Calculated properties

DFT-r2SCAN gives a Te<sub>Sn</sub> center in Sr<sub>3</sub>Sn<sub>2</sub>O<sub>7</sub> (strontium tin oxide) (Cmcm, #63) (1 of 4 replaced) (remark: doubtful) a substitution energy of 3.49 eV. DFT-r2SCAN gives a Sb<sub>Mg</sub> center (site 1 of 2) in Mg<sub>3</sub>CdO<sub>4</sub> (magnesium cadmium oxide) (Pmn2<sub>1</sub>, #31) (1 of 12 replaced) a substitution energy of 5.84 eV. DFT-r2SCAN predicts that a Rh<sub>Sn</sub> center in chalcopyrite cadmium tin diarsenide (1 of 8 replaced) has a substitution energy of 1.10 eV. DFT-PBEsol gives a Se<sub>P</sub> center in In<sub>4</sub>PAs<sub>3</sub> (Pm, #6) (1 of 4 replaced) (remark: doubtful) a substitution energy of -0.23 eV. DFT-r2SCAN gives a Se<sub>Cu</sub> center (site 2 of 2) in BaCu<sub>3</sub>O<sub>4</sub> (barium copper oxide) (Cmmm, #65) (1 of 12 replaced) a substitution energy of 1.56 eV. r²SCAN+SOC gives Ta substituting for Nb (site 1 of 3) in Nb3V2C2N3 (P3m1) (1 in 12) a substitution energy of -0.05 eV. rVV10 predicts that a Sb<sub>Te</sub> center (site 1 of 3) in a sheet of Pt<sub>4</sub>S<sub>2</sub>Se<sub>3</sub>Te<sub>3</sub> (1 of 6 replaced) has a substitution energy of -0.02 eV. DFT-HSE06 gives Ge substituting for Bi (8-fold site) in CuHf2Bi3 (P-4m2) (1 in 12) a substitution energy of 0.23 eV. PET-OMat-S (machine-learned potential) gives a Co<sub>Cu</sub> center in Rh<sub>2</sub>Cu intermetallic (P-3m1, #164) (1 of 9 replaced) a substitution energy of 0.26 eV. PET-MAD-S 1.6 (machine-learned potential) gives a Mg<sub>Y</sub> center in YSi<sub>2</sub> (yttrium disilicide) (P6/mmm, #191) (1 of 8 replaced) a substitution energy of 2.56 eV. DFT-PBEsol predicts that a Zn<sub>Sc</sub> center (site 1 of 2) in Y<sub>3</sub>ScO<sub>6</sub> (yttrium scandium oxide) (R-3, #148) (1 of 4 replaced) has a substitution energy of 7.37 eV. PET-OMat-S+D3(BJ) (machine-learned potential) predicts that Ag substituting for Zn in zinc-blende ZnSe (F-43m) (1 in 16) has a substitution energy of 1.62 eV. r²SCAN+SOC gives a S<sub>P</sub> center (8-fold site) in monoclinic tungsten diphosphide (1 of 24 replaced) (remark: doubtful: it includes the strain energy of another functional's geometry) a substitution energy of 0.60 eV. SOGGA gives Sn substituting for Sb in LiMnSb (P4/nmm) (1 in 8) (remark: doubtful: it includes the strain energy of another functional's geometry) a substitution energy of 1.01 eV. rVV10 predicts that a Pb<sub>Sn</sub> center in SnSe<sub>5</sub> (tin selenide) (C2/m, #12) (1 of 6 replaced) has a substitution energy of 0.84 eV. DFT-PBEsol gives an Au<sub>Zn</sub> center in beta-NaFeO2-type zinc germanium dinitride (1 of 8 replaced) a substitution energy of 4.13 eV. MS0 predicts that an Y<sub>Au</sub> center in blue gold (In<sub>2</sub>Au) (1 of 8 replaced) has a substitution energy of 1.72 eV. DFT-PBEsol gives In substituting for Ge in GeO2 (Pnma) (1 in 8) a substitution energy of 2.99 eV. DFT-PBEsol gives Ga substituting for Sn in In3Sn (P4/mmm) (1 in 8) (remark: doubtful) a substitution energy of 0.02 eV. DFT-PBEsol predicts that an In<sub>Au</sub> center in Ca<sub>2</sub>Pd<sub>3</sub>AuSi<sub>4</sub> (calcium palladium gold silicide) (P-4m2, #115) (1 of 4 replaced) has a substitution energy of 0.96 eV. r²SCAN+D3(BJ)-ATM+SOC predicts that a Li<sub>Zn</sub> center in Ag<sub>2</sub>Zn<sub>2</sub>Sn intermetallic (P4/mbm, #127) (1 of 12 replaced) (remark: doubtful: it includes the strain energy of another functional's geometry) has a substitution energy of -0.73 eV. PET-OMAD-S+D3(BJ) (machine-learned potential) predicts that a Na<sub>Li</sub> center (site 2 of 2) in Li<sub>2</sub>LaYTe<sub>4</sub> (lithium lanthanum yttrium telluride) (P2/m, #10) (1 of 8 replaced) has a substitution energy of 0.23 eV. vdW-DF-C09 gives Al substituting for N in CuBC4N4 (P-43m) (1 in 16) (remark: doubtful: it includes the strain energy of another functional's geometry) a substitution energy of 4.71 eV. SevenNet-l3i5+D3(BJ) (machine-learned potential) predicts that a Tl<sub>In</sub> center in ZnInAlTe<sub>4</sub> (zinc indium aluminum telluride) (I-4, #82) (1 of 8 replaced) has a substitution energy of 0.61 eV. rVV10 gives a Ta<sub>Hf</sub> center in SnHfSe<sub>3</sub> (tin hafnium selenide) (P-1, #2) (1 of 6 replaced) a substitution energy of 2.29 eV. DFT (LDA) predicts that Na substituting for Co in CoSn2 (I4/mcm) (1 in 8) (remark: doubtful: it includes the strain energy of another functional's geometry) has a substitution energy of 1.45 eV. DFT-PBEsol predicts that a Pt<sub>Zr</sub> center in cubic zirconium pyrovanadate (Pa-3, #205) (1 of 4 replaced) has a substitution energy of 9.56 eV. DFT-PBEsol gives a Ni<sub>Pd</sub> center in PdAuAgIn intermetallic (I-4m2, #119) (1 of 8 replaced) a substitution energy of 0.94 eV. DFT-r2SCAN predicts that Al substituting for Ni in Ta5Ni4P4 (P-1) (1 in 8) has a substitution energy of 0.93 eV. DFT-HSE06 gives Pb substituting for P in FePSe (P21/c) (1 in 12) (remark: doubtful: it includes the strain energy of another functional's geometry) a substitution energy of 3.03 eV. DFT-PBEsol predicts that a F<sub>O</sub> center (next to 3 Ir) in MoIr<sub>3</sub>O<sub>8</sub> (molybdenum iridium oxide) (R-3, #148) (1 of 16 replaced) has a substitution energy of 0.58 eV. DFT-r2SCAN predicts that a Br<sub>N</sub> center (site 1 of 2) in β-tantalum heminitride (1 of 9 replaced) has a substitution energy of 9.26 eV.